Computed values

HSE06 on r2SCAN geometries predicts that the metal with the most spin at an O vacancy (charge +1) in amorphous indium gallium zinc oxide with an atomic ratio of In:Ga:Zn = 1:4:1 (remark: not checked against measurements; a learned potential made the glass; this method's Ga and In couplings were 30 to 70% too small in two measured radicals; the isotropic part lacks core polarization; such forms are almost never the stable ones; some sites may ionize in a larger cell) has an A_iso(⁶⁹Ga), averaged over 26 sites where that is Ga of 1996 MHz, a lowest isotropic ⁶⁹Ga hyperfine coupling constant among 26 sites where that is Ga of 923 MHz, a highest ⁶⁹Ga Fermi-contact hyperfine coupling across 26 sites where that is Ga of 3511 MHz, a 1σ spread of ⁶⁹Ga A_iso over 26 sites where that metal is Ga of 743 MHz and an isotropic ⁶⁹Ga hyperfine coupling (mean over the 7 sites where it's bonded to 4 O) of 2380 MHz. LAK on r2SCAN geometries predicts that a Ga atom (neighbours O at 1.85, 1.86 and 1.88 Å; H at 1.59 Å; nearest metal Ga at 3.04 Å; 1.59 Å from the defect) at an O vacancy with one H 2.7 Å away (charge 0; as H on metal; the missing O was bonded to 2 In and 2 Ga; the metals nearest to the vacant site are In at 1.9 Å, Ga at 2.1 Å, In at 2.2 Å, Ga at 2.5 Å and Ga at 3.6 Å) in amorphous In-Ga oxide (In:Ga = 2:1) (remark: not checked against measurements; a learned potential made the glass; the isotropic part lacks core polarization; this form is never the stable one in HSE06) has an isotropic ⁶⁹Ga hyperfine interaction A_iso of 56.6 MHz, a smallest-magnitude principal value of the ⁶⁹Ga hyperfine tensor of 48.1 MHz, a principal ⁶⁹Ga hyperfine coupling constant of intermediate magnitude of 48.5 MHz and a largest-magnitude ⁶⁹Ga A-tensor principal component of 73.3 MHz. LAK on r2SCAN geometries predicts that a Ga atom (neighbours O at 1.82, 1.83, 1.86 and 1.89 Å; nearest metal Ga at 2.90 Å; 4.24 Å from the defect) at an O vacancy with one H 2.5 Å away (charge 0; as H on metal; the missing O was bonded to 2 Ga and 1 Zn; the metals nearest to the vacant site are Ga at 1.7 Å, Ga at 1.8 Å, Zn at 2.4 Å, Ga at 2.9 Å and Ga at 3.1 Å) in amorphous Ga-Zn-O with Ga:Zn = 5:1 (remark: not checked against measurements; a learned potential made the glass; the isotropic part lacks core polarization; this form is never the stable one in HSE06) has an isotropic ⁶⁹Ga hyperfine interaction A_iso of 20.8 MHz, a smallest-magnitude principal value of the ⁶⁹Ga hyperfine tensor of 18.7 MHz, a principal ⁶⁹Ga hyperfine coupling constant of intermediate magnitude of 19.2 MHz and a largest-magnitude ⁶⁹Ga A-tensor principal component of 24.5 MHz. HSE06 on r2SCAN geometries predicts that a Ga atom (neighbours O at 1.82, 1.85 and 1.86 Å; nearest metal Ga at 3.04 Å; 1.83 Å from the defect) with the most spin in its sphere at an O vacancy with one H 3.6 Å away (charge 0; as H on metal; the missing O was bonded to 1 Ga and 3 Zn; the metals nearest to the vacant site are Zn at 1.4 Å, Ga at 1.8 Å, Ga at 3.2 Å, Zn at 3.4 Å and Ga at 3.6 Å) in amorphous indium gallium zinc oxide with an atomic ratio of In:Ga:Zn = 1:3:2 (remark: not checked against measurements; a learned potential made the glass; this method's Ga and In couplings were 30 to 70% too small in two measured radicals; the isotropic part lacks core polarization; this form is never the stable one in HSE06) has an isotropic ⁶⁹Ga hyperfine interaction A_iso of 1601 MHz, a smallest-magnitude principal value of the ⁶⁹Ga hyperfine tensor of 1529 MHz, a principal ⁶⁹Ga hyperfine coupling constant of intermediate magnitude of 1533 MHz and a largest-magnitude ⁶⁹Ga A-tensor principal component of 1740 MHz.